DFT results

r²SCAN (VASP) gives Pb on Si's site at the quadruple Shockley stacking fault (4,4) on (0001) in SiC in No. 186 (4H host, Zhdanov sequence running toward the Si-terminated surface, 0 charge state, energy zero at its bulk hexagonal site) (remark: not checked against measurements) a segregation energy E_seg (negative if favourable) in locally hexagonal stacking, 0.9 Å from the fault centre on the anion-face side of -0.006 eV, a site energy ΔE in a cubic stacking environment, 1.6 Å from the centre of the planar defect towards the cation-terminated face of 0.081 eV, a relative defect energy ΔE at a cubic (k) site 3.5 Å from the fault mid-plane towards the anion-polar face of 0.055 eV, a site energy ΔE in a cubic stacking environment, 4.1 Å from the centre of the planar defect towards the cation-terminated face of 0.050 eV and a relative defect energy ΔE at a cubic (k) site 13.5 Å from the fault mid-plane towards the anion-polar face of 0.092 eV. PBEsol on rescaled r²SCAN geometries (VASP) gives Sn on Ge's site at the I3 (T2) stacking fault on (0001) in Ge in No. 194 (charge state 0, relative to its bulk site) (remark: not checked against measurements) a segregation energy in a hexagonally stacked layer 1.2 Å from the fault centre of 0.009 eV and an E_seg (cubic stacking, 2.1 Å from the fault midplane) of 0.023 eV.